Computed values

Compound & Case & Method & Remark & Binding energy of the Mo 3d5/2 photoemission line (zero at the Fermi level, calibrated using one measured line) [eV] & ΔBE(Mo 3d5/2) vs. the substrate peak [eV] \\
\hline
pristine molybdenum (110) substrate & surface Mo atom (bonded to H and 10 Mo, and to C and Al of the adsorbate; 0.1 Å above the adsorbate-free surface's top heavy atom) beside reacted AlEt3 (split into C4H10Al (on Mo) and C2H5 (on Mo)), adsorbate coverage of 0.89 per nm² & RPBE ΔSCF on r2SCAN+rVV10 geometries & its lab check passed, but had no case like this; other products may be lower & 227.78 & -0.12 \\